When NbIr3Si4 (niobium iridium silicide) in R3 is calculated with HSE06 hybrid DFT (remark: without LO-TO splitting), the highest zone-center phonon frequency is 464 cm-1. We ran TPSS on Al4Ge (aluminum germanide) in I4/m and found that its density of states within about 0.2 eV of the Fermi level is 0.398 states/eV per atom.